{"formula": "tokyoite (Ba2MnV2O8(OH))", "xc": "r2SCAN+U", "bulk modulus B0 [GPa]": 80}
{"formula": "LiTl2PuBr6", "sg": "P21/c, monoclinic", "xc": "r2SCAN+U", "Li–Br nearest-neighbor distance [Å]": 2.74, "Pu–Br nearest-neighbor distance [Å]": 2.87, "Tl–Br nearest-neighbor distance [Å]": 3.33}
{"formula": "Sc2Pt9Ag", "sg": "P4/mmm, tetragonal", "xc": "r²SCAN", "D(EF) [per eV per atom]": 0.89}
{"formula": "Y3RhPt2In2Sn", "sg": "Amm2, orthorhombic", "xc": "r²SCAN", "Sn 5p PDOS per atom integrated over occupied states": 2.8, "normalized first moment of the occupied Sn 5p projected density of states about EF [eV]": -2.97}
{"formula": "Pt7ZnSi2", "sg": "I4/mmm, tetragonal", "xc": "r²SCAN", "Pt 5d PDOS per atom integrated over occupied states": 9.1, "normalized first moment of the occupied Pt 5d projected density of states about EF [eV]": -3.63, "Zn 3d PDOS per atom integrated over occupied states": 10, "normalized first moment of the occupied Zn 3d projected density of states about EF [eV]": -7.03, "Si 3p PDOS per atom integrated over occupied states": 2.8, "normalized first moment of the occupied Si 3p projected density of states about EF [eV]": -5.48}
{"formula": "ZrMnSi2", "sg": "Immm, orthorhombic", "xc": "r²SCAN", "real part of the dielectric function at 633 nm": 5.0, "dielectric loss factor ε″ at 633 nm wavelength": 19}
{"formula": "SrNiIrAs2", "sg": "I-4m2, tetragonal", "xc": "r²SCAN", "L*": 69, "color coordinate a*": 7, "CIELAB yellow-blue coordinate b*": 6, "C* value in CIELAB color space": 9}
{"formula": "Y3Al", "sg": "Pm-3m", "xc": "r²SCAN", "d ln M/d ln V": 2.37, "bulk modulus [GPa]": 48.4}
{"formula": "Y2N", "sg": "R-3m, rhombohedral", "xc": "r2SCAN+rVV10", "largest magnetic moment from the spin density integrated over an atomic sphere [μB]": 0.13}
{"formula": "VRh2Zn", "sg": "Fm-3m, cubic", "xc": "r²SCAN", "average volume per atom [Å³/atom]": 13.4}
{"formula": "Sr2Pt4Sn3Ge", "sg": "P-4m2", "xc": "r²SCAN", "L*": 83, "color coordinate a*": -2, "CIELAB yellow-blue coordinate b*": 14, "C* value in CIELAB color space": 14}
{"formula": "CaMn6Ge6", "sg": "Immm", "xc": "r²SCAN", "magnetization M [Bohr magnetons per atom]": 0.00}
{"formula": "scheelite-type NaCeMo2O8", "sg": "I-4, tetragonal", "xc": "r2SCAN+U", "average volume per atom [Å³/atom]": 13.6}
{"formula": "Ba2MgIn2As4", "sg": "C2/m", "xc": "r2SCAN+rVV10", "electron band mass [m_0]": 0.32}
{"formula": "Ba4As2Te", "sg": "I41/amd", "xc": "r2SCAN+rVV10 shifted to the HSE06 gap", "calculated E_onset − Eg [eV]": 0.44, "direct optical absorption onset E_onset at 10 μm⁻¹ [eV]": 2.18, "linear absorption coefficient (direct transitions, 589 nm) [per μm]": 4.4, "photovoltaic efficiency limit of a 0.5 μm film from direct optical transitions [%]": 20.1}
{"formula": "RbAgNpSe3", "sg": "Cmcm, orthorhombic", "xc": "r2SCAN+rVV10", "hole effective mass along the c axis [m_0]": 1.0, "effective mass of holes in the a direction [m_0]": 1.1}